Simulation summary

At the r²SCAN level, a near-interface Si dangling bond with one Si–Si and two Si–O back bonds in a stack of SiO2 on Si0.75Ge0.25(110) coherently strained to Si (1.4 Å into the amorphous SiO2 from interface 1, total charge 0, reaction: Si• + NH3 → Si-NH2 + H) (remark: one path at one site in one model; the released atom ends up bonded, not free; an end point may not be fully relaxed; not checked against measurements) shows an initial-state energy, E_IS, with the lone neutral dangling bond and NH3 in the gas phase as the energy zero of 0.22 eV.